Simulation summary

Formula; System; Theory; Remark; Result
amorphous In-Zn oxide (In:Zn = 2:1); "O atom (bonded to 3 In and 1 Zn; 2.99 Å from the defect) at an O vacancy with one H 3.1 Å away (charge -1; as H on metal; the missing O was bonded to 3 In; the metals nearest to the vacant site are In at 1.5 Å, In at 2.1 Å, In at 2.4 Å, Zn at 2.4 Å and In at 3.6 Å)"; HSE06 on r2SCAN geometries; "such values missed their lab check; a learned potential made the glass; it may ionize in a larger cell; metals trap two of the electrons, and in HSE06 such forms are almost never as stable as charge +1; includes a lasting rearrangement of the glass"; ¹⁷O C_Q 2.34 MHz
amorphous Ga-Zn oxide (Ga:Zn = 5:1); "O atom (of a hydroxyl; neighbours Ga at 1.92 Å (which has 5 O), Ga at 1.94 Å (4 O); H at 0.988 Å; 0.99 Å from the defect) at an O vacancy holding two H (charge +2; as one H on metal and a hydroxyl; the missing O was bonded to 3 Ga; nearest metals Ga at 1.9 Å, Ga at 2.0 Å, Ga at 2.1 Å, Zn at 3.0 Å and Ga at 3.1 Å)"; LAK on r2SCAN geometries; "such values missed their lab check; a learned potential made the glass"; "¹⁷O C_Q 6.70 MHz; η (EFG) 0.59"
amorphous indium gallium zinc oxide with an atomic ratio of In:Ga:Zn = 1:2:1; "O atom (bonded to 2 In and 2 Ga; 2.96 Å from the defect) at interstitial H (charge -1; as a hydroxyl; nearest metals Ga at 2.4 Å, Ga at 2.5 Å, In at 3.1 Å, Ga at 3.3 Å and Ga at 3.3 Å)"; HSE06 on r2SCAN geometries; "such values missed their lab check; a learned potential made the glass; metals trap two of the electrons, and in HSE06 such forms are almost never as stable as charge +1; includes a lasting rearrangement of the glass; the sign means little, as η is near 1"; ¹⁷O C_Q -3.57 MHz
amorphous indium gallium zinc oxide with an atomic ratio of In:Ga:Zn = 2:1:2; O atom (bonded to 2 In and 1 Ga at 1.86 to 2.10 Å), melt-quench model no. 7, without defects; LAK on r2SCAN geometries; "such values missed their lab check; a learned potential made the glass"; ¹⁷O C_Q 5.66 MHz
amorphous In-Ga oxide (In:Ga = 1:2); "O atom (bonded to 1 In and 3 Ga; 2.38 Å from the defect) at an O vacancy holding two H (charge 0; as two H on metals; the missing O was bonded to 1 In and 2 Ga; nearest metals Ga at 2.0 Å, Ga at 2.2 Å, In at 2.3 Å, Ga at 2.8 Å and Ga at 3.5 Å)"; HSE06 on r2SCAN geometries; "such values missed their lab check; a learned potential made the glass"; ¹⁷O C_Q 1.93 MHz
indium gallium oxide (amorphous, 1 In per 1 Ga); O atom (bonded to 2 In and 1 Ga at 1.92 to 2.15 Å), melt-quench model no. 6, without defects; r2SCAN with semicore states; "such values missed their lab check; a learned potential made the glass"; ¹⁷O C_Q 3.84 MHz
indium gallium oxide (amorphous, 1 In per 5 Ga); "O atom (bonded to 3 Ga; 3.65 Å from the defect) at an O vacancy (charge 0; the missing O was bonded to 1 In and 2 Ga; nearest metals Ga at 1.6 Å, Ga at 2.1 Å, In at 2.2 Å, Ga at 3.0 Å and Ga at 3.3 Å)"; r²SCAN; "such values missed their lab check; a learned potential made the glass"; "¹⁷O C_Q 4.58 MHz; η (EFG) 0.77"
amorphous indium gallium zinc oxide with an atomic ratio of In:Ga:Zn = 1:4:1; "O atom (bonded to 1 In, 1 Ga and 1 Zn; 2.82 Å from the defect) at an O vacancy (charge 0; the missing O was bonded to 3 Ga; nearest metals Ga at 1.4 Å, Ga at 1.7 Å, Ga at 2.4 Å, Ga at 3.5 Å and In at 3.6 Å)"; r²SCAN; "such values missed their lab check; a learned potential made the glass"; "¹⁷O C_Q 5.54 MHz; η (EFG) 0.85"
gallium zinc oxide (amorphous, 1 Ga per 1 Zn); O atom (bonded to 2 Ga and 1 Zn at 1.77 to 2.14 Å), melt-quench model no. 4, without defects; r2SCAN with semicore states; "such values missed their lab check; a learned potential made the glass"; ¹⁷O C_Q -5.04 MHz
indium zinc oxide (amorphous, 1 In per 5 Zn); "O atom (bonded to 1 In and 3 Zn; 3.56 Å from the defect) at an O vacancy holding one H (charge +1; as H on metal; the missing O was bonded to 2 In and 2 Zn; nearest metals Zn at 2.0 Å, Zn at 2.0 Å, In at 2.2 Å, In at 2.9 Å and Zn at 3.2 Å)"; LAK on r2SCAN geometries; "such values missed their lab check; a learned potential made the glass"; ¹⁷O C_Q 1.51 MHz
amorphous indium gallium zinc oxide with an atomic ratio of In:Ga:Zn = 3:1:1; "O atom (bonded to 3 In and 1 Zn; 3.89 Å from the defect) at interstitial H (charge -1; as a hydroxyl; nearest metals In at 2.4 Å, In at 2.7 Å, In at 2.7 Å, In at 3.0 Å and Ga at 3.2 Å)"; LAK on r2SCAN geometries; "such values missed their lab check; a learned potential made the glass; the structure isn't a minimum in HSE06; it may ionize in a larger cell; metals trap two of the electrons, and in HSE06 such forms are almost never as stable as charge +1"; ¹⁷O C_Q 4.04 MHz
amorphous indium gallium zinc oxide with an atomic ratio of In:Ga:Zn = 2:3:1; "O atom (bonded to 1 In, 1 Ga and 1 Zn; 3.28 Å from the defect) at an O vacancy holding one H (charge +1; as H on metal; the missing O was bonded to 2 In and 2 Ga; nearest metals Ga at 1.9 Å, In at 2.3 Å, Ga at 2.5 Å, In at 2.8 Å and Ga at 3.6 Å)"; HSE06 on r2SCAN geometries; "such values missed their lab check; a learned potential made the glass"; ¹⁷O C_Q 3.77 MHz
indium zinc oxide (amorphous, 1 In per 2 Zn); "O atom (bonded to 1 In and 2 Zn; 2.61 Å from the defect) at interstitial H (charge -1; as H on metal; nearest metals Zn at 1.6 Å, In at 2.2 Å, Zn at 2.4 Å, Zn at 3.1 Å and In at 3.3 Å)"; r²SCAN; "such values missed their lab check; a learned potential made the glass; usually not the lowest form at this charge"; "¹⁷O C_Q 3.87 MHz; η (EFG) 0.31"
gallium zinc oxide (amorphous, 1 Ga per 5 Zn); O atom (bonded to 1 Ga and 3 Zn at 1.87 to 2.14 Å), melt-quench model no. 5, without defects; r2SCAN with semicore states; "such values missed their lab check; a learned potential made the glass"; ¹⁷O C_Q 2.31 MHz
indium gallium oxide (amorphous, 3 In per 1 Ga); O atom (bonded to 4 In at 2.14 to 2.25 Å), melt-quench model no. 6, without defects; LAK on r2SCAN geometries; "such values missed their lab check; a learned potential made the glass"; ¹⁷O C_Q -1.86 MHz
indium gallium oxide (amorphous, 2 In per 1 Ga); "O atom (bonded to 1 In and 2 Ga; 3.24 Å from the defect) at an O vacancy (charge 0; the missing O was bonded to 1 In and 2 Ga; nearest metals In at 1.8 Å, Ga at 1.8 Å, Ga at 2.7 Å, Ga at 3.0 Å and In at 3.6 Å)"; HSE06 on r2SCAN geometries; "such values missed their lab check; a learned potential made the glass; the structure isn't a minimum in HSE06; it may ionize in a larger cell"; ¹⁷O C_Q 5.58 MHz
gallium zinc oxide (amorphous, 1 Ga per 2 Zn); O atom (bonded to 4 Zn at 1.91 to 2.03 Å), melt-quench model no. 7, without defects; r2SCAN with semicore states; "such values missed their lab check; a learned potential made the glass"; ¹⁷O C_Q -2.34 MHz
amorphous In-Zn oxide (In:Zn = 5:1); "O atom (bonded to 3 In and 1 Zn; 3.66 Å from the defect) at an O vacancy with one H 2.8 Å away (charge -1; as H on metal; the missing O was bonded to 2 In and 1 Zn; the metals nearest to the vacant site are In at 1.8 Å, Zn at 1.9 Å, In at 2.5 Å, Zn at 2.7 Å and In at 3.6 Å)"; r²SCAN; "such values missed their lab check; a learned potential made the glass; it may ionize in a larger cell; metals trap two of the electrons, and in HSE06 such forms are almost never as stable as charge +1"; "¹⁷O C_Q 3.02 MHz; η (EFG) 0.26"
InGaZnO₄ in a low-density amorphous state at 5.53 g/cm³; "O atom (bonded to 1 In and 3 Zn; 3.71 Å from the defect) at interstitial H (charge +1; as a hydroxyl; nearest metals Zn at 2.4 Å, Ga at 2.7 Å, Zn at 2.8 Å, Ga at 2.8 Å and Zn at 2.9 Å)"; HSE06 on r2SCAN geometries; "such values missed their lab check; a learned potential made the glass"; ¹⁷O C_Q 3.07 MHz
indium zinc oxide (amorphous, 1 In per 1 Zn); "O atom (bonded to 3 In; to 4 In without the defect; 3.77 Å from the defect) at an O vacancy (charge +2; the missing O was bonded to 3 In and 1 Zn; nearest metals Zn at 1.8 Å, In at 2.5 Å, In at 2.7 Å, In at 2.7 Å and Zn at 3.0 Å)"; HSE06 on r2SCAN geometries; "such values missed their lab check; a learned potential made the glass; includes a lasting rearrangement of the glass"; ¹⁷O C_Q 3.49 MHz
amorphous indium gallium zinc oxide with an atomic ratio of In:Ga:Zn = 2:1:3; O atom (bonded to 1 In, 1 Ga and 2 Zn at 1.98 to 2.28 Å), melt-quench model no. 6, without defects; r2SCAN with semicore states; "such values missed their lab check; a learned potential made the glass"; ¹⁷O C_Q 2.16 MHz
glassy In₂O₃; O atom (bonded to 3 In at 2.09 to 2.15 Å), melt-quench model no. 7, without defects; LAK on r2SCAN geometries; "such values missed their lab check; a learned potential made the glass"; ¹⁷O C_Q 3.21 MHz
gallium zinc oxide (amorphous, 2 Ga per 1 Zn); "O atom (bonded to 2 Ga and 1 Zn; 2.58 Å from the defect) at an O vacancy (charge +2; the missing O was bonded to 2 Ga and 2 Zn; nearest metals Ga at 2.1 Å, Ga at 2.3 Å, Zn at 2.4 Å, Zn at 2.7 Å and Ga at 3.6 Å)"; r²SCAN; "such values missed their lab check; a learned potential made the glass"; "¹⁷O C_Q 5.39 MHz; η (EFG) 0.27"
indium zinc oxide (amorphous, 1 In per 3 Zn); "O atom (bonded to 1 In and 2 Zn; 3.81 Å from the defect) at two interstitial H from a split H2 (charge 0; as one H on metal and a hydroxyl; the metals nearest to either H are Zn at 1.6 Å, Zn at 2.3 Å, Zn at 2.4 Å, Zn at 2.4 Å and Zn at 2.6 Å)"; LAK on r2SCAN geometries; "such values missed their lab check; a learned potential made the glass"; ¹⁷O C_Q 2.23 MHz
amorphous indium gallium zinc oxide with an atomic ratio of In:Ga:Zn = 1:1:4; O atom (bonded to 2 Ga and 1 Zn at 1.83 to 1.95 Å), melt-quench model no. 5, without defects; r2SCAN with semicore states; "such values missed their lab check; a learned potential made the glass; the sign means little, as η is near 1"; ¹⁷O C_Q -3.77 MHz
amorphous indium gallium zinc oxide with an atomic ratio of In:Ga:Zn = 5:1:6; "O atom (bonded to 2 In and 1 Zn; to 3 In and 1 Zn without the defect; 2.20 Å from the defect) at interstitial H (charge -1; as H on metal; nearest metals In at 1.8 Å, In at 1.9 Å, In at 2.8 Å, Ga at 3.1 Å and In at 3.5 Å)"; HSE06 on r2SCAN geometries; "such values missed their lab check; a learned potential made the glass; usually not the lowest form at this charge; includes a lasting rearrangement of the glass"; ¹⁷O C_Q 4.14 MHz
glassy Ga₂O₃; "O atom (bonded to 3 Ga; 3.70 Å from the defect) at interstitial H (charge -1; as a hydroxyl; nearest metals Ga at 2.4 Å, Ga at 2.6 Å, Ga at 2.6 Å, Ga at 2.7 Å and Ga at 2.8 Å)"; LAK on r2SCAN geometries; "such values missed their lab check; a learned potential made the glass; metals trap two of the electrons; includes a lasting rearrangement of the glass"; ¹⁷O C_Q 7.19 MHz
amorphous indium gallium zinc oxide with an atomic ratio of In:Ga:Zn = 1:3:2; "O atom (bonded to 1 In, 1 Ga and 1 Zn; 3.59 Å from the defect) at interstitial H (charge +1; as a hydroxyl; nearest metals Zn at 2.3 Å, Ga at 2.3 Å, Zn at 2.8 Å, Ga at 2.9 Å and Ga at 3.0 Å)"; HSE06 on r2SCAN geometries; "such values missed their lab check; a learned potential made the glass; includes a lasting rearrangement of the glass"; ¹⁷O C_Q 6.76 MHz
amorphous indium gallium zinc oxide with an atomic ratio of In:Ga:Zn = 2:1:1; O atom (bonded to 2 In, 1 Ga and 1 Zn at 1.97 to 2.23 Å), melt-quench model no. 8, without defects; LAK on r2SCAN geometries; "such values missed their lab check; a learned potential made the glass"; ¹⁷O C_Q 1.53 MHz
amorphous In-Ga-Zn oxide (In:Ga:Zn = 3:2:1); "O atom (bonded to 2 In, 1 Ga and 1 Zn; 3.68 Å from the defect) at an O vacancy holding two H (charge +2; as one H on metal and a hydroxyl; the missing O was bonded to 2 In and 2 Ga; nearest metals Ga at 1.7 Å, In at 2.3 Å, In at 2.4 Å, Ga at 2.6 Å and In at 3.5 Å)"; LAK on r2SCAN geometries; "such values missed their lab check; a learned potential made the glass"; ¹⁷O C_Q -2.07 MHz
amorphous indium gallium zinc oxide with an atomic ratio of In:Ga:Zn = 3:1:2; "O atom (bonded to 3 In and 1 Zn; 3.31 Å from the defect) at an O vacancy with one H 2.3 Å away (charge -1; as H on metal; the missing O was bonded to 3 In and 1 Ga; the metals nearest to the vacant site are Ga at 1.8 Å, In at 2.1 Å, In at 2.3 Å, In at 2.7 Å and Zn at 3.0 Å)"; HSE06 on r2SCAN geometries; "such values missed their lab check; a learned potential made the glass; the structure isn't a minimum in HSE06; it may ionize in a larger cell; metals trap two of the electrons, and in HSE06 such forms are almost never as stable as charge +1"; ¹⁷O C_Q 2.96 MHz